{"compound": "PtPd5(100)", "space_group": "C2/m, monoclinic", "system": "4.5 Å thick layer", "method": "LDA", "work function φ [eV]": 5.64}
{"compound": "Ni8SnAs2(100)", "space_group": "P-1, triclinic", "system": "12.3 Å thick layer", "method": "r²SCAN", "calculated VBM–CBM gap [eV]": 0.00}